DFT results

[r²SCAN] Ag2Au4Pt9 (P-1, triclinic) (remark: doubtful: it includes the strain energy of another functional's geometry): ΔH_mix relative to Pt3Au2 (R-3m) and Pt3Ag2 (R-3m) = -11.25 meV atom⁻¹
[r²SCAN] Pt9Ag5Au (Cm) (remark: doubtful: it includes the strain energy of another functional's geometry): ΔH_mix relative to Pt3Au2 (R-3m) and Pt3Ag2 (R-3m) = -5.654 meV atom⁻¹